First-principles data

rev-vdW-DF2 predicts that an adlayer of N(CH3)2 on Al-terminated D023-ZrAl3(110) (1.47 nm² cell) (remark: not checked against measurements) has a Ē_f per adsorbate (θ = 0.7 nm⁻², zero of energy: CH4(g), NH3(g), H2(g)) of 0.26 eV, a Ē_f per adsorbate (θ = 1.4 nm⁻², zero of energy: CH4(g), NH3(g), H2(g)) of 0.27 eV, a Ē_f per adsorbate (θ = 2.0 nm⁻², zero of energy: CH4(g), NH3(g), H2(g)) of 0.27 eV, a Ē_f per adsorbate (θ = 2.7 nm⁻², zero of energy: CH4(g), NH3(g), H2(g)) of 0.51 eV, a Ē_f per adsorbate (θ = 3.4 nm⁻², zero of energy: CH4(g), NH3(g), H2(g)) of 0.65 eV and a Ē_f per adsorbate (θ = 4.1 nm⁻², zero of energy: CH4(g), NH3(g), H2(g)) of 0.75 eV.
HSE06 hybrid DFT gives a V_Ga + 2H complex near the amorphous Al2O3/amorphous InGaZnO4 interface (2.2 Å into the a-InGaZnO4 from interface 1) (remark: one site in one model; a broken-symmetry spin state) a net spin moment, q = +4 of 1 μB and a peak single-atom spin from Hirshfeld population analysis, on O, in the +4 charge state of 0.94 μB.
HSE06 hybrid DFT predicts that wurtzite-structure ZnS with 33.3% of its cation sites occupied by Ca (single-domain, fully relaxed Zn32Ca16S48 supercell, one special quasi-random structure) (remark: not checked against measurements) has an effective d33,f of a film clamped by its substrate, along c of 18.10 pm/V.
HSE06 hybrid DFT predicts that the C_Si substitutional defect near the SiO2-on-4H-SiC polar-face interfaces (model 3) (in 4H-SiC, 1.6 Å from C-face SiO2/4H-SiC(000-1) interface 2, site coordinated by 4 C) (remark: one site in one model; this method missed its lab check) has an ε(+2/0) − E_VBM, 4H-SiC of 0.14 eV, a +2/0 ionization level below the CBM of 4H-SiC of 2.99 eV, an E(+2/0) − EV, with EV of amorphous SiO2 of 2.80 eV and an EC − Et (+2/0, a-SiO2) of 4.67 eV.
r2SCAN meta-GGA predicts that Ga diffusing interstitially in hexagonal V2AlC (space group P6_3/mmc) (remark: not checked against measurements) has a migration barrier within the (001) plane of 0.26 eV, an upper limit on the migration energy for diffusion in all three dimensions of 6.51 eV and a solution energy at the highest saddle point, relative to bulk Ga of 3.39 eV.
harmonic transition-state theory on rev-vdW-DF2 predicts that the reaction AlH(CH3)2* → Al(CH3)2* + H* on Al-terminated Al3Ta(110) precovered with 8.6 CH3O per nm² (1.4 nm² cell) (remark: this method missed its lab check on clean surfaces' barriers; the surface itself rearranges; the layer rearranges into a higher form than its reference, and a lower one may exist; an adsorbed state may be short-lived; the layer has a lower arrangement that the search missed; the barrier may be too low, as DFT didn't follow the whole path) has a log10 of the forward rate coefficient in s⁻¹ at 200 °C of 6.7, a log10 of the forward rate coefficient in s⁻¹ at 300 °C of 7.7 and a log10 of the forward rate coefficient in s⁻¹ at 400 °C of 8.4.
HSE06+D3(BJ) gives an O dangling bond (backed by two Al) with added H near the interface of amorphous Al2O3 on monolayer MoS2 (1.3 Å into the amorphous Al2O3 from interface 1) (remark: one site in one model) a net spin moment, q = 0 of 0.00 μB.
r²SCAN on r²SCAN+rVV10 geometries gives a surface Ta atom (bonded to H and 5 N; 0.6 Å below the adsorbate-free surface's top heavy atom; one of 3 alike) beside reacted SiH3Cl (split into SiH2 (on N and Ta), H (on Ta) and Cl (on Ta)) on clean, distorted cubic TaN(100) surface (at a coverage of 0.65/nm²) (remark: the thin slab distorts; the surface is metastable, as it has a lower form; other products may be lower) a ground-state Bader charge of Ta of 1.73 e, a Bader charge on Ta in the core-hole state, including the charge of the hole of 1.21 e and a max–min spread in initial-state Ta 4f7/2 chemical shifts among like atoms of 0.17 eV.
r2SCAN meta-GGA gives a C–As defect pair (C_As–As_Ga) in ZB GaAs (charge +1, C3v symmetry, local vibrational mode: the highest of 2, 2-fold degenerate) a harmonic isotope shift ν(¹³C) − ν(¹²C) for substitution of the defect C atom of -19.2 cm^-1.
r2SCAN meta-GGA gives a Zn atom (bonded to 5 O; 3.86 Å from the defect) at an O vacancy (charge +2; the missing O was bonded to 1 In and 2 Ga; nearest metals Ga at 1.7 Å, In at 2.4 Å, Ga at 2.9 Å, Ga at 3.0 Å and In at 3.4 Å) in amorphous oxide with a metal composition of In:Ga:Zn = 3:2:1 (remark: such values missed their lab check; a learned potential made the glass; includes a lasting rearrangement of the glass) a nuclear quadrupole coupling constant C_Q of ⁶⁷Zn of 20.6 MHz and a quadrupolar asymmetry of 0.87.
G0W0@ωB97X-D3(BJ)//ωB97X-D3(BJ) gives gaseous SrH2 (name: strontium dihydride) a binding energy of occupied level 1, counted from the highest, with levels of like energy grouped of 7.6 eV.
harmonic transition-state theory on RPBE//rev-vdW-DF2 predicts that conversion of the ring species cyclo[CH(CH3)CH2CH2CH2CH2]* to cyclo[C(CH3)CH2CH2CH2CH2]* with release of H* onto Rh(100) (remark: the reactant is unbound in this method, so this means little) has a log10 of the forward rate coefficient in s⁻¹ at 200 °C of 2.9, a log10 of the forward rate coefficient in s⁻¹ at 300 °C of 4.5 and a log10 of the forward rate coefficient in s⁻¹ at 400 °C of 5.7.
r²SCAN on r²SCAN+rVV10 geometries gives the adsorbed product of the step AlMe2(OiPr) → AlMe(OiPr)* + Me* on bare Al(111) (coverage 0.91 per nm²) (remark: the product may have lower forms) a work function Φ of the adsorbate/substrate system of 3.59 eV.
r²SCAN molecular dynamics predicts that one impact of a neutral 50 eV Ar atom on siloxane-terminated bare α-quartz SiO2(0001) (incident along the normal, aimed at a point 0.1 Å from the highest Si atom, on a line that passes 1.57 Å from O at the top and 1.51 Å from O 0.1 Å below the top, slab at 0 K, depths below the host's highest atom, negative above it) (remark: one trajectory, not a mean) has a distance of the incident particle from the nearest target atom 0.8 fs into the simulation of 3.49 Å, a distance of the incident particle from the nearest target atom 5 fs into the simulation of 2.93 Å, a distance of the incident particle from the nearest target atom 9.2 fs into the simulation of 2.41 Å, a distance of the incident particle from the nearest target atom 13.6 fs into the simulation of 1.82 Å, a distance of the incident particle from the nearest target atom 18.9 fs into the simulation of 1.35 Å and a distance of the incident particle from the nearest target atom 20.1 fs into the simulation of 1.38 Å.
LAK on r²SCAN geometries gives an O atom (bonded to 3 In and 1 Ga; 3.40 Å from the defect) at an O vacancy (charge 0; the missing O was bonded to 2 In and 1 Ga; nearest metals In at 1.9 Å, In at 2.1 Å, Ga at 2.1 Å, In at 3.4 Å and In at 3.5 Å) in amorphous In-Ga oxide (In:Ga = 3:1) (remark: such values missed their lab check; a learned potential made the glass; it may ionize in a larger cell) a ¹⁷O QCC (C_Q) of 2.41 MHz.
r²SCAN+rVV10 predicts that CH4 adsorbate on a fluorinated wz-ZnO(0001) slab with 5.6 bridging F per nm² (molecularly adsorbed at 0.92 per nm²) (remark: not checked against measurements; the slab has an unscreened polarization field) has an adsorption energy, defined as E(adsorbate/surface) − E(surface) − E(free adsorbate) of -0.35 eV.